Computed values

crystal & space group & system & theory & result \\
\hline
IrCu$_2$Al$_3$ & P4/mmm & $\mathrm{Ir_{Cu}}$ (q = 0), 24-atom cell, chemical potentials of the pure elements & DFT-r2SCAN & E$_f$ -1.99 eV \\
2H-barium nickelate & - & Mn at the Ni position (Mn$_\text{Ni}$), site fraction 1/12 & PBEsol+DMFT & largest long-lived d-shell local moment in the paramagnetic state 2.846 μB; largest instantaneous d-shell magnetic moment 3.075 μB \\
Ti5Zn4Al & P4/mmm & - & DFT-PBEsol & electronic DOS in a window of about ±0.2 eV centered on the Fermi energy 1.011 states/eV per atom; spin polarisation of the electronic states near the Fermi level -4.53 %; G$_{Hill}$ 49.35 GPa; Hill Young's modulus E$_H$ 130.4 GPa; stiffness matrix element C11 143.0 GPa; stiffness matrix element C12 110.9 GPa \\
MgTl$_2$SiTe$_4$ & I$\bar{4}$2m & (100) face, 8.3 Å thick & DFT-r2SCAN & EA 4.47 eV \\